{"compound": "cubic PbRbI3", "method": "DFT (r2SCAN)", "effective mass of electrons [m_0]": 0.18}
{"compound": "TaLi2Se2", "space_group": "P-4m2", "method": "DFT (PBEsol)", "calculated E_gap [eV]": 0.00}
{"compound": "NbKS3", "space_group": "R3m", "system": "+1.5% uniaxial strain parallel to [0001]", "method": "PET-MAD-S 1.6+D3(BJ) (machine-learned potential)", "volume [Å^3/atom]": 23.5}
{"compound": "TiZrHfN3", "space_group": "P3m1", "system": "under biaxial strain of -1.5% in the (0001) plane", "method": "DFT (PBE)", "DOS near EF (about ±0.2 eV) [states/eV per atom]": 0.350, "strain energy [meV per atom]": 7.136, "average in-plane stress (tensile positive) [GPa]": -6.911}
{"compound": "LiSbTe2", "space_group": "P-3m1", "system": "-3% uniaxial strain parallel to [0001]", "method": "vdW-DF-cx", "lowest q = 0 optical phonon frequency ν_opt (minus sign if imaginary) [cm⁻¹]": 60.90}
{"compound": "B4 MgO", "method": "DFT (PBE)", "effective mass of electrons [m_0]": 0.34}
{"compound": "CaF2", "space_group": "Fm-3m", "system": "+1.5% uniaxial strain parallel to [110]", "method": "GW (G₀W₀@PBE)", "calculated Eg (direct) [eV]": 10.77, "measured": "unstrained CaF2 (fluorite, Fm-3m): smallest direct gap 11.7 eV (single crystal, Γ15-Γ1 interband transition, above exciton peak, reflection spectra)"}
{"compound": "CaPbF4", "space_group": "R-3m", "method": "DFT (PBEsol)", "crystal density [g/cm^3]": 5.898, "average nearest-neighbor distance [Å]": 2.384, "unit cell dimension a [Å]": 4.009, "cell parameter along the c axis [Å]": 19.62, "mean Pb-site bond distance (CN = 8) [Å]": 2.516}